Simulation summary

We ran transition-state theory on HSE06-D3(BJ)//r2SCAN+rVV10 on the reaction O-H* + ZrCl4 → O-ZrCl3* + HCl at a full inhibitor layer of (dimethylamino)trimethylsilane (bound by SiMe3(NMe2) + H* → SiC3H9* + C2H7N; 2.5 per nm²) on OH-terminated amorphous HfO2 (6.7 OH nm⁻²) (10 Pa gas pressure, 1.19 nm² cell) (remark: not checked against measurements; one patch of a glass that a learned potential made; with estimated vibrations) and found that its Arrhenius activation energy of the reaction from the adsorbed state (250 °C) is 0.95 eV, its log10 of the rate constant of the reaction from the adsorbed state in s⁻¹ (250 °C) is 3.9, its log10 of the reverse rate constant in s⁻¹ (250 °C) is 10.0 and its log10 of the reaction probability per collision (250 °C) is -1.0. When the reaction Si-H* + MoCl5 → Si-MoCl4* + HCl on Si(110):H with one Si–H bond per top-layer atom (10 Pa gas pressure, 1.25 nm² cell) is calculated with transition-state theory on r2SCAN+rVV10 (remark: this method missed its lab check on sticking probabilities; a spin crossing wasn't calculated), the Arrhenius activation energy of the reaction from the adsorbed state (250 °C) is 1.05 eV, the log10 of the prefactor of the reaction from the adsorbed state in s⁻¹ (250 °C) is 15.0, the log10 of the rate constant of the reaction from the adsorbed state in s⁻¹ (250 °C) is 4.9, the log10 of the reverse rate constant in s⁻¹ (250 °C) is 13.0 and the log10 of the reaction probability per collision (250 °C) is -8.5. When the reaction MoOCl3* + H2 → MoHOCl2* + HCl on hydroxylated m-ZrO2(-111) with 4.5 nm⁻² bridging OH, after O-H* + MoOCl4 → O-MoOCl3* + HCl (10 Pa gas pressure, 1.33 nm² cell) is calculated with transition-state theory on r2SCAN+rVV10 (remark: not checked against measurements), the Arrhenius activation energy of the reaction from the adsorbed state (250 °C) is 1.27 eV, the log10 of the prefactor of the reaction from the adsorbed state in s⁻¹ (250 °C) is 11.5, the log10 of the rate constant of the reaction from the adsorbed state in s⁻¹ (250 °C) is -0.7, the log10 of the reverse rate constant in s⁻¹ (250 °C) is 10.9 and the log10 of the reaction probability per collision (250 °C) is -13.8. When the reaction [C3H7O]* + Hf(NMe2)4 → NMe2* + [C3H7O]Hf(NMe2)3 (Hf(NMe2)4 = tetrakis(dimethylamido)hafnium) at a full inhibitor layer of isopropanol (bound by iPrOH → C3H7O* + ½ H2; 3.4 per nm²) on Cu (111), bare (10 Pa gas pressure, 1.48 nm² cell) is calculated with transition-state theory on rev-vdW-DF2//r2SCAN+rVV10 (remark: not checked against measurements; from a constrained structure, not a true saddle; with estimated vibrations), the Arrhenius activation energy of the reaction from the adsorbed state (250 °C) is 0.82 eV, the log10 of the rate constant of the reaction from the adsorbed state in s⁻¹ (250 °C) is 2.0, the log10 of the reverse rate constant in s⁻¹ (250 °C) is 3.1 and the log10 of the reaction probability per collision (250 °C) is -13.7.